Simulation summary

HSE06 ΔSCF on r2SCAN+rVV10 geometries run on bare monoclinic HfO2(001), Cl atom (bonded to Si, and to Hf of the surface) of intact adsorbed SiMe3Cl, coverage 0.95 per nm² (remark: not checked against measurements; the surface is metastable, as it has a lower form; at best metastable, as a reacted form is lower; a bond of the surface opens) finished: Cl 2p3/2 binding energy shift relative to Cl bonded to Si in gas-phase trimethylchlorosilane = 1.04 eV
r2SCAN ΔSCF on r2SCAN+rVV10 geometries run on W(110), with half a layer of O in threefold hollows (2×1), Cl atom (in ClMoO2; bonded to Mo) of reacted MoO2Cl2 (split into ClMoO2 (on W) and Cl (on W)), coverage 0.88 per nm² (remark: not checked against measurements; other products may be lower) finished: Cl 2p3/2 BE shift (after adding the work function of the surface without adsorbates, reference: Cl attached to Mo in MoO2Cl2 vapor) = -3.08 eV, Cl 2p3/2 BE shift, initial-state part (adsorbate-free surface WF added, reference: Cl bonded to Mo in gas-phase MoO2Cl2) = -0.75 eV, Cl 2p3/2 BE shift due to final-state effects, referenced to Cl bound to Mo in MoO2Cl2 vapor (WF of the adsorbate-free surface added to the BE) = -2.33 eV
PBEsol ΔSCF on r2SCAN+rVV10 geometries run on adsorbate-free Pd(111), Cl atom (bonded to 3 Pd of the surface) of reacted HCl (split into Cl (on Pd) and H (on Pd)), adsorption density 0.95 nm⁻² (remark: not checked against measurements; other products may be lower) finished: Cl 2p3/2 BE shift (after adding the work function of the surface without adsorbates, reference: Cl attached to H in HCl vapor) = -3.91 eV
r2SCAN ΔSCF on r2SCAN+rVV10 geometries run on adsorbate-free β-Ga2O3(010), Cl atom (bonded to Si, and to Ga of the surface) of intact adsorbed SiMe3Cl, adsorption density 0.73 nm⁻² (remark: not checked against measurements; the surface is metastable, as it has a lower form; at best metastable, as a reacted form is lower) finished: Cl 2p3/2 binding energy shift relative to Cl bonded to Si in gas-phase trimethylchlorosilane = 0.99 eV, initial-state part of the Cl 2p3/2 shift (relative to Cl bonded to Si in gaseous SiMe3Cl) = 2.40 eV, final-state (screening) part of the Cl 2p3/2 shift (relative to Cl bonded to Si in gaseous SiMe3Cl) = -1.41 eV
RPBE ΔSCF on r2SCAN+rVV10 geometries run on TaN(100) (cubic, clean, distorted), Cl atom (bonded to Si, and to Ta of the surface; one of 3 alike) of intact adsorbed SiCl4, adsorption density 0.65 nm⁻² (remark: not checked against measurements; the thin slab distorts; the surface is metastable, as it has a lower form; partly dissociated, with a bond stretched by over 18%; the slab is probably too thin, so it may be 0.4 eV off; at best metastable, as a reacted form is lower) finished: Cl 2p3/2 BE shift (after adding the work function of the surface without adsorbates, reference: Cl attached to Si in SiCl4 vapor) = -4.13 eV
r2SCAN ΔSCF on r2SCAN+rVV10 geometries run on α-quartz SiO2(10-10) with 7.6 vicinal ≡Si-OH per nm², Cl atom (bonded to Al) of intact adsorbed AlCl3, adsorption density 0.76 nm⁻² (remark: not checked against measurements) finished: Cl 2p3/2 core-level shift (CLS) from the line of Cl bound to Al in gas-phase AlCl3 = -1.67 eV, ΔBE_initial(Cl 2p3/2) vs. Cl bonded to Al in AlCl3(g) = -0.98 eV, Cl 2p3/2 BE shift due to final-state effects, referenced to Cl bound to Al in AlCl3 vapor = -0.69 eV
HSE06 ΔSCF on r2SCAN+rVV10 geometries run on bare α-Al2O3(0001), Cl atom (bonded to W; Cl-W 2.27 Å) of intact adsorbed WOCl4, coverage 0.73 per nm² (remark: not checked against measurements; partly dissociated, with a bond stretched by over 18%; at best metastable, as a reacted form is lower; a bond of the surface opens; less sure, as electrons probably drifted into a level that the hole pulls down) finished: Cl 2p3/2 core-level shift (CLS) from the line of Cl bound to W in gas-phase WOCl4 = -1.16 eV
HSE06 ΔSCF on r2SCAN+rVV10 geometries run on AlN (10-10) face with all top aluminum sites singly occupied by OH and all top nitrogen sites singly occupied by hydrogen, Cl atom (bonded to Al; accepting an H bond from O) of intact adsorbed AlMe2Cl, adsorption density 1.08 nm⁻² (remark: not checked against measurements; the surface is metastable, as it has a lower form) finished: Cl 2p3/2 chemical shift referenced to Cl bonded to Al in gas-phase DMAC (dimethylaluminum chloride) = -1.91 eV
PBEsol ΔSCF on r2SCAN+rVV10 geometries run on adsorbate-free β-Si3N4(0001), Cl atom (in Cl4Si2; bonded to Si, and to Si of the surface; Cl-Si 2.41 Å, Cl-surface Si 2.15 Å; one of 2 alike) of reacted Si2Cl6 (split into Cl4Si2 (on N and Si) and 2 × Cl (on Si)), adsorption density 0.67 nm⁻² (remark: not checked against measurements; the surface is metastable, as it has a lower form; other products may be lower) finished: Cl 2p3/2 core-level shift (CLS) from the line of Cl bound to Si in gas-phase Si2Cl6 = -0.86 eV
r2SCAN ΔSCF on r2SCAN+rVV10 geometries run on adsorbate-free Nb(110), Cl atom (bonded to 3 Nb of the surface) of the adsorbed product of the step MoCl5 → MoCl4* + Cl*, adsorption density 0.81 nm⁻² (remark: not checked against measurements; the product may have lower forms) finished: Cl 2p3/2 BE shift (after adding the work function of the surface without adsorbates, reference: Cl attached to H in HCl vapor) = -3.29 eV, Cl 2p3/2 BE shift, initial-state part (adsorbate-free surface WF added, reference: Cl bonded to H in gas-phase HCl) = 0.89 eV, Cl 2p3/2 BE shift due to final-state effects, referenced to Cl bound to H in HCl vapor (WF of the adsorbate-free surface added to the BE) = -4.18 eV
PBEsol ΔSCF on r2SCAN+rVV10 geometries run on OH- and H-passivated Si(100)-2×1 (one of each per dimer, OH lining one side of the row and H the other), Cl atom (bonded to Nb; Cl-Nb 2.27 Å) of intact adsorbed NbCl5, adsorption density 0.85 nm⁻² (remark: not checked against measurements; the surface is metastable, as it has a lower form; less sure, as electrons probably drifted into a level that the hole pulls down) finished: Cl 2p3/2 core-level shift vs. the mean of the 5 Cl atoms bonded to Nb in gas-phase NbCl5 = -2.22 eV
PBEsol ΔSCF on r2SCAN+rVV10 geometries run on hydroxylated monoclinic ZrO2(-111) surface (4.5 bridging OH/nm²), Cl atom (bonded to Al) of intact adsorbed AlCl3, adsorption density 0.75 nm⁻² (remark: not checked against measurements; a bond of the surface opens) finished: Cl 2p3/2 core-level shift (CLS) from the line of Cl bound to Al in gas-phase AlCl3 = -3.70 eV